Compound  Space group  Case  Theory  Remark  Result
vanadium-for-zirconium substitution in an isolated 1T-phase ZrS2 monolayer  -  -  r2SCAN+rVV10 + spin-orbit coupling  such values missed their lab check  (0/2+) CTL above the VBM -0.19 eV; (0/2+) CTL below the CBM 1.68 eV; absolute (+2/0) transition level (vacuum level = 0) -6.95 eV
Ag diffusion along the Σ5 (310)[001] symmetric tilt grain boundary in fcc Cu  -  -  GGA-PBEsol  the same calculation in r2SCAN missed its lab check; may depend on the cell's width  activation energy for diffusion along [001] (including any defect formation energy) 1.55 eV; activation energy for diffusion along [1-30] (including any defect formation energy) 1.64 eV; activation energy in the easiest direction minus the bulk value -0.37 eV; segregation-corrected activation energy difference, Q_gb + E_seg − Q_bulk (easiest direction) -1.13 eV
gaseous Cl2O  -  name: dichlorine monoxide  r2SCAN-D4//ωB97X-D3(BJ)  not checked against measurements  vertical ionization energy 10.51 eV; vertical electron affinity (VEA) 1.32 eV; EA_ad (anion greatly elongated) 2.86 eV; vertical detachment energy of the anion (strongly elongated geometry) 3.88 eV
thermal ALD of RuSi on Ru/Si-terminated CsCl-type RuSi(110) from Ru(acac)2(CO)2, then SiH4  -  doses: 10 Pa for 2 s then 100 Pa for 10 s, with 5 s purges, acac: acetylacetonate  a mean-field microkinetic model on r2SCAN+rVV10//rev-vdW-DF2 (worse than guessing on published processes)  this model missed its lab check; the model has no sink for the precursor's carbon, so any that stays limits growth; saturation is unsure, as dense layers rebuild the surface; no growth of RuSi, with solid SiO2 favoured; that may be false, as this functional puts deposition too far uphill  net Ru deposition per ALD cycle at 100 °C 0.00 atoms/nm²; net Si deposition per ALD cycle at 100 °C 0.00 atoms/nm²; net Ru deposition per ALD cycle at 200 °C 0.00 atoms/nm²; net Si deposition per ALD cycle at 200 °C 0.00 atoms/nm²; net Ru deposition per ALD cycle at 300 °C 0.00 atoms/nm²; net Si deposition per ALD cycle at 300 °C 0.00 atoms/nm²
diamond-cubic Ge  Fd-3m  Sn on Ge's site next to interstitial F, at the measured lattice, charge -1, atom: Sn with 1 F at 2.33 Å and 4 Ge at 2.58 to 2.62 Å, part of the defect  HSE06 ΔSCF on r2SCAN geometries  such values missed their lab check, which had only other elements; one k-point can split like atoms by about 0.3 eV  Sn 3d binding energy minus that of tin substituting for germanium in charge state 0 -0.34 eV
bare AlN(10-10)  -  band of the Mo-N stretch of N bonded to two Al and Mo (one mode per cell) at the reacting site after the step MoO2Cl2 → MoO2Cl* + Cl*, cell area 0.9 nm²  GGA-PBEsol  the product may have lower forms  d_avg of the bonds involved in the stretching mode 1.830 Å
gaseous TaH3  -  name: tantalum trihydride  ωB97M-V without VV10//ωB97X-D3(BJ)  -  molecular dipole moment 0.14 D
a-In–Ga–Zn–O with cation ratio In:Ga:Zn = 2:1:1  -  O atom (neighbours Ga at 1.91 Å (which has 4 O), Zn at 1.96 Å (4 O), In at 2.24 Å (6 O), In at 2.33 Å (6 O); 2.3 Å from the defect) at an O vacancy (charge +2; the missing O was bonded to 1 In and 2 Ga; nearest metals In at 2.0 Å, Ga at 2.6 Å, Ga at 2.7 Å, Zn at 3.1 Å and Zn at 3.3 Å)  LAK ΔSCF on r2SCAN geometries  not checked against measurements; a learned potential made the glass; without the cell's charged background, about 0.2 eV higher per unit of positive charge  ΔE_B(O 1s) with respect to the pristine-film O average 0.49 eV
clean (111) surface of iridium  -  surface Ir atom (bonded to 9 Ir, and to F of the adsorbate; level with the adsorbate-free surface's top heavy atom) beside reacted SF4 (split into F3S (on Ir) and F (on Ir)), adsorbed at an areal density of 0.98/nm²  PBEsol ΔSCF on r2SCAN+rVV10 geometries  its lab check passed, but had no case like this; other products may be lower  binding energy E_b of the iridium 4f7/2 level with respect to the Fermi energy after calibration to one experimental line 60.96 eV; iridium 4f7/2 core-electron binding energy shift (ΔCEBE) from the same level in the substrate 0.15 eV
gaseous Mo(CO)5  -  -  ωB97M-V//PBE0-D3(BJ)  -  electronic ground-state spin multiplicity 1
isolated system of one neutral beryllium atom and one neutral magnesium atom  -  lowest state found, referenced to the free atoms  scalar-relativistic LDA  not checked against measurements  interaction potential at an internuclear distance of 0.25 Å 780.3 eV; interaction potential at an internuclear distance of 0.3 Å 556.4 eV; interaction potential at an internuclear distance of 0.35 Å 410.9 eV; interaction potential at an internuclear distance of 0.4 Å 305.3 eV; interaction potential at an internuclear distance of 0.45 Å 228.1 eV; interaction potential at an internuclear distance of 0.5 Å 171.8 eV
a-In–Ga–Zn–O with cation ratio In:Ga:Zn = 1:3:2  -  Zn atom (bonded to 4 O; 3.61 Å from the defect) at interstitial H (charge -1; as H on metal; nearest metals Ga at 1.5 Å, Zn at 2.5 Å, In at 2.5 Å, Ga at 3.0 Å and Zn at 3.4 Å)  r²SCAN  such values missed their lab check; a learned potential made the glass; usually not the lowest form at this charge; the sign means little, as η is near 1  ⁶⁷Zn quadrupole coupling constant (C_Q) 17.8 MHz; EFG asymmetry parameter η 0.90
substrate-free Hf0.5Zr0.5O2 film with a thickness of 8 cation layers, cut parallel to the (101) plane of the polar Pca21 crystal  -  adsorbate-free, polar along c, Hf and Zr ordered in alternate layers  PBEsol on r2SCAN+rVV10 geometries  not checked against measurements  relative energy of the parent bulk polymorph, referenced to bulk monoclinic P21/c 55.2 meV per cation; vacuum level (VL) offset of the +P face with respect to the −P face -1.96 eV
bare p(2×2)-reconstructed Si0.5Ge0.5(100) surface with buckled dimers  -  one impact of a neutral 25 eV Ar atom, incident along the normal, aimed at a point 0.1 Å from the highest Si atom, on a line that passes 0.10 Å from Si 0.9 Å below the top and 1.97 Å from Ge 3.1 Å below the top, slab at 0 K, depths below the host's highest atom, negative above it  r2SCAN molecular dynamics  one trajectory, not a mean  potential energy change at 1.2 fs -0.02 eV; potential energy change at 7.1 fs 0.08 eV; potential energy change at 13 fs 0.63 eV; potential energy change at 19.1 fs 2.78 eV; potential energy change at 26 fs 11.91 eV; potential energy change at 27.5 fs 12.47 eV
bare molybdenum(110)  -  tetrakis(dimethylamido)molybdenum adsorbed on a full inhibitor layer of butanethiol (bound by BuSH → C4H9S* + ½ H2; 5.9 per nm²), lateral cell area 1.54 nm², under 10 Pa of gas  transition-state theory on r2SCAN+rVV10  not checked against measurements; with estimated vibrations  log10(θ) at adsorption-desorption equilibrium for the intact molecule, 250 °C, reactions ignored -11.2
gas-phase dissociative ionization e⁻ + RhMe2 → RhMe⁺ + CH3 + 2 e⁻  -  -  CCSD(T)//ωB97X-D3(BJ)  not checked against measurements; spin-contaminated  thermochemical onset at 0 K 10.28 eV
non-crystalline SiO2 with 4.1 surface OH groups per square nanometer  -  reaction O-H* + HfCp(OMe)3 → O-Hf(C5H5)(OMe)2* + MeOH (HfCp(OMe)3 = (cyclopentadienyl)trimethoxohafnium) at a full inhibitor layer of (dimethylamino)trimethylsilane (bound by SiMe3(NMe2) + H* → SiC3H9* + C2H7N; 2.8 per nm²), less one molecule per cell,, lateral cell area 1.45 nm², under 10 Pa of gas  transition-state theory on HSE06-D3(BJ)//r2SCAN+rVV10  not checked against measurements; one patch of a glass that a learned potential made; the slab has a lower form; with estimated vibrations  log10 of the site-normalised net rate (s⁻¹) at 150 °C, parallel reactions not considered 1.7; log10 of the site-normalised net rate (s⁻¹) at 250 °C, parallel reactions not considered 0.3; log10 of the site-normalised net rate (s⁻¹) at 350 °C, parallel reactions not considered -0.5
ZrCl3(OH)2(H2O)⁻ (aq)  -  octahedral structure, 2S + 1 = 1  B3LYP-D4/C-PCM with no outer waters  -  highest normal-mode frequency (harmonic) 3840 cm⁻¹
Ni(100) + 25.0 H/nm² (adsorbed on the bare surface)  -  0.96 nm² surface cell  RPBE//r2SCAN+rVV10  a rebuilt layer, which a real surface needn't reach; its electronic state is in doubt; r2SCAN+rVV10 missed its lab check on level shifts  work function (WF) 4.93 eV; ΔWF vs. unmodified surface 0.15 eV
gaseous IrF6  -  name: iridium hexafluoride  ωB97X-D3(BJ)  -  distance between the central Ir atom and a coordinating F atom 1.833 Å; minimum F-Ir-F angle 90 degrees; widest angle at iridium between two Ir–F bonds 180 degrees
TaB2  P6/mmm  Co on Ta's site  optB86b-vdW on r2SCAN geometries  not checked against measurements  heat of solution of cobalt (references: bulk Co and bulk Ta) 1.02 eV
dissociative electron ionisation of an isolated IrO2F molecule into IrOF⁺, atomic oxygen and 2 outgoing electrons  -  -  r2SCAN-D4//ωB97X-D3(BJ)  not checked against measurements  thermochemical onset at 0 K 15.36 eV
SiF2I2 adsorbed on CoSi(100) exposing both Co and Si atoms  -  -  rev-vdW-DF2  -  change in zero-point energy upon adsorption 0.01 eV; net adsorbate charge (Bader partitioning of the electron density) 0.08 e; work-function difference between the surface with and without the adsorbate, one adsorbate per 1.17 nm² -0.39 eV; harmonic ν_max of the adsorbate 905 cm⁻¹
the gas-phase dissociative ionization e⁻ + GeHF3 → GeHF2 + F⁺ + 2 e⁻  -  -  CCSD(T)//ωB97X-D3(BJ)  not checked against measurements  thermochemical onset at 0 K 22.91 eV